Simulation summary

We ran ωB97X-D3(BJ) on gaseous RuH2(CO)3⁺ (doublet, rearranged, cation of: tricarbonyldihydridoruthenium) and found that its shortest Ru-H distance is 1.837 Å and its shortest Ru-C distance is 1.950 Å.

When the reaction GeCl2(g) → GeCl2* (addition to dangling bonds; the Ge atom bridges the two sites) at the two atoms of the upper terrace's last dimer (bare Si and bare Si) on clean stepped Si(001)-2×1 with rebonded SB steps (A = 4.73 nm² per surface cell) is calculated with r²SCAN+rVV10 (remark: a structure isn't fully relaxed; other bonds change too; the steps were kept buckled, though a level form with spins is lower in some methods), the zero-point correction to the activation barrier (from the start of the path) is -0.01 eV.

When reacted Hf(NMe2)4 (turned into C8H25HfN4 (with H from the slab, on Hf and O)) on HfO2(001) (monoclinic, hydroxylated, bridging OH at 7.6 nm⁻²) (0.95 nm⁻² coverage) is calculated with r²SCAN on r²SCAN+rVV10 geometries (remark: other products may be lower), the shift of the vacuum level by the adsorbate (relative to the adsorbate-free surface) is -0.91 eV.

When TiCl4 adsorbed on a full inhibitor layer of acetylacetone (enol) (bound by Hacac + NH2* → C5H7O2* + NH3; 3.4 per nm²) on amorphous Si3N4 film surface with NH2 and NH site densities of 4.3 and 4.3 nm⁻², respectively (A = 1.16 nm², P = 10 Pa) is calculated with transition-state theory on r²SCAN+rVV10 (remark: not checked against measurements; one patch of a glass that a learned potential made; the slab has a lower form; with estimated vibrations), the log10 of the equilibrium fractional coverage by the intact molecule, ignoring reactions (250 °C) is -3.5.